We ran RPBE on rescaled r2SCAN geometries on the Mo_Cu + B_i defect complex in Cu (space group Fm3̄m, No. 225) (supercell of 108 sites, pair distance 2.29 Å, 3 shared host neighbours, B with 6 neighbouring Cu) (remark: not checked against measurements; the lone B has another site of nearly the same energy) and found that its binding energy (positive if they attract) is 0.488 eV.
We ran r2SCAN+rVV10 on single Ti atom on unsupported single-vacancy (SV) graphene, one C removed and the 3 vacancy-edge atoms exchanged for N (remark: this method missed its lab check) and found that its binding energy (at its deepest site, against the free atom, positive if bound) is 6.06 eV, its energy relative to the free atom (at the transition state for passing through) is -3.77 eV, its energy relative to bulk Ti (at its deepest site) is -1.18 eV, its energy relative to bulk Ti (at the transition state for passing through) is 1.10 eV, its energy relative to an adatom on the pristine sheet (at its deepest site) is -4.56 eV and its energy relative to an adatom on the pristine sheet (at the transition state for passing through) is -2.27 eV.
When one Ni atom on a free-standing pristine HfSe₂ monolayer with the octahedral 1T structure is calculated with RPBE on r2SCAN+rVV10 geometries (remark: the same calculation in r2SCAN+rVV10 missed its lab check), the binding energy (at its deepest site, against the free atom, positive if bound) is 3.49 eV.
When one Ca atom on an ideal, vacancy-free GaSe ML membrane (freestanding) is calculated with HSE06+rVV10 on r2SCAN+rVV10 geometries (remark: the same calculation in r2SCAN+rVV10 missed its lab check), the binding energy (at its deepest site, against the free atom, positive if bound) is 1.49 eV and the energy relative to the free atom (at the transition state for passing through) is -0.12 eV.
We ran rev-vdW-DF2 on r2SCAN+rVV10 geometries on a single W adatom on suspended single-layer 1H-MoS₂ containing one S vacancy in its upper face, at 6% biaxial tension (remark: the same calculation in r2SCAN+rVV10 missed its lab check) and found that its binding energy (at its deepest site, against the free atom, positive if bound) is 6.99 eV, its energy relative to the free atom (at the transition state for passing through) is -5.78 eV, its energy relative to an adatom on the pristine sheet (at its deepest site) is -0.92 eV and its energy relative to an adatom on the pristine sheet (at the transition state for passing through) is 0.29 eV.
When single Na atom on free-standing monolayer 1H-MoS₂ with a single Mo vacancy is calculated with rev-vdW-DF2 on r2SCAN+rVV10 geometries (remark: the same calculation in r2SCAN+rVV10 missed its lab check), the binding energy (at its deepest site, against the free atom, positive if bound) is 2.84 eV, the energy relative to the free atom (at the transition state for passing through) is -1.82 eV, the energy relative to an adatom on the pristine sheet (at its deepest site) is -1.65 eV and the energy relative to an adatom on the pristine sheet (at the transition state for passing through) is -0.64 eV.
When interstitial O paired with F sitting off-centre in the Mo vacancy in Mo (space group Im3̄m, No. 229) (supercell, N_sites = 108) is calculated with r2SCAN (remark: not checked against measurements; may include binding to the vacancy beside F; the interaction reaches far, so further shells and periodic images may matter), the binding energy (of the most stable configuration found, positive if they attract) is 2.653 eV.
When one Ir atom on free-standing monolayer 1H-MoS2 with Nb in place of one Mo is calculated with rev-vdW-DF2 on r2SCAN+rVV10 geometries (remark: the same calculation in r2SCAN+rVV10 missed its lab check), the binding energy (at its deepest site, against the free atom, positive if bound) is 4.22 eV, the energy relative to the free atom (at the transition state for passing through) is -1.24 eV, the energy relative to an adatom on the pristine sheet (at its deepest site) is -0.76 eV and the energy relative to an adatom on the pristine sheet (at the transition state for passing through) is 2.22 eV.